Computed values

r²SCAN with spin–orbit coupling predicts that Zn2GaSbO6 (space group R3) has an energy separation of the spin-split valence bands of 7 meV, a valence-band spin-splitting coefficient α of 0.07 eV Å and a conduction-band spin splitting Δ_c of 0.00 meV.
r²SCAN with spin–orbit coupling predicts that Tl2ThBr6 (space group P2_1/c) has an energy separation of the spin-split valence bands of 0.00 meV, a valence-band spin-splitting coefficient α of 0.00 eV Å, a conduction-band spin splitting Δ_c of 0.00 meV and a linear spin-splitting coefficient of the conduction band of 0.00 eV Å.
r²SCAN with spin–orbit coupling predicts that Cu10Hg3Zn2Sn5S20 (space group C2) has an energy separation of the spin-split valence bands of 0.00 meV, a valence-band spin-splitting coefficient α of 0.18 eV Å, a conduction-band spin splitting Δ_c of 0.00 meV and a linear spin-splitting coefficient of the conduction band of 0.45 eV Å.
r²SCAN with spin–orbit coupling predicts that SnHSe2 (space group Pm) has an energy separation of the spin-split valence bands of 39 meV, a valence-band spin-splitting coefficient α of 0.32 eV Å, a conduction-band spin splitting Δ_c of 0.00 meV and a linear spin-splitting coefficient of the conduction band of 0.12 eV Å.
r²SCAN with spin–orbit coupling gives ZnH2SBr2 (space group Cmc21) an energy separation of the spin-split valence bands of 18 meV and a conduction-band spin splitting Δ_c of 0.00 meV.
r²SCAN with spin–orbit coupling predicts that C6H4LiNO3 (space group C2/c) has an energy separation of the spin-split valence bands of 0.00 meV, a valence-band spin-splitting coefficient α of 0.00 eV Å, a conduction-band spin splitting Δ_c of 0.00 meV and a linear spin-splitting coefficient of the conduction band of 0.00 eV Å.
r²SCAN with spin–orbit coupling predicts that Na5TlF8 (space group I-4) has an energy separation of the spin-split valence bands of 0.00 meV and a conduction-band spin splitting Δ_c of 0.00 meV.
r²SCAN with spin–orbit coupling gives Cs2Na(NH2)3 (space group P4_2/m) an energy separation of the spin-split valence bands of 0.00 meV, a valence-band spin-splitting coefficient α of 0.00 eV Å, a conduction-band spin splitting Δ_c of 0.00 meV and a linear spin-splitting coefficient of the conduction band of 0.00 eV Å.
r²SCAN with spin–orbit coupling gives KAg2YF6 (space group R3) an energy separation of the spin-split valence bands of 140 meV and a conduction-band spin splitting Δ_c of 0.00 meV.
r²SCAN with spin–orbit coupling predicts that CuSc2NpO8 (space group C2/m) (remark: Its Cu is formally divalent, but has no moment here. Opposed spins weren't tried, and may lie lower and have a far wider gap, so this state and its values may be false) has an energy separation of the spin-split valence bands of 0.00 meV, a valence-band spin-splitting coefficient α of 0.00 eV Å, a conduction-band spin splitting Δ_c of 0.00 meV and a linear spin-splitting coefficient of the conduction band of 0.00 eV Å.
r²SCAN with spin–orbit coupling gives RbGeP (space group Cm) an energy separation of the spin-split valence bands of 3 meV and a conduction-band spin splitting Δ_c of 0.00 meV.
r²SCAN with spin–orbit coupling predicts that K2Pb2Ti2O7 (space group P-3) has an energy separation of the spin-split valence bands of 0.00 meV, a valence-band spin-splitting coefficient α of 0.00 eV Å, a conduction-band spin splitting Δ_c of 0.00 meV and a linear spin-splitting coefficient of the conduction band of 0.00 eV Å.
r²SCAN with spin–orbit coupling gives C16H11MnN4O3 (space group P-1) an energy separation of the spin-split valence bands of 0.00 meV, a valence-band spin-splitting coefficient α of 0.00 eV Å, a conduction-band spin splitting Δ_c of 0.00 meV and a linear spin-splitting coefficient of the conduction band of 0.00 eV Å.
r²SCAN with spin–orbit coupling gives Ba4YSbO8 (space group Cmmm) an energy separation of the spin-split valence bands of 0.00 meV, a valence-band spin-splitting coefficient α of 0.00 eV Å, a conduction-band spin splitting Δ_c of 0.00 meV and a linear spin-splitting coefficient of the conduction band of 0.00 eV Å.
r²SCAN with spin–orbit coupling gives CdS2O6F2 (space group P-3) an energy separation of the spin-split valence bands of 0.00 meV, a valence-band spin-splitting coefficient α of 0.00 eV Å, a conduction-band spin splitting Δ_c of 0.00 meV and a linear spin-splitting coefficient of the conduction band of 0.00 eV Å.
r²SCAN with spin–orbit coupling predicts that C10H12La2O16 (space group P21/c) has an energy separation of the spin-split valence bands of 0.00 meV, a valence-band spin-splitting coefficient α of 0.00 eV Å, a conduction-band spin splitting Δ_c of 0.00 meV and a linear spin-splitting coefficient of the conduction band of 0.00 eV Å.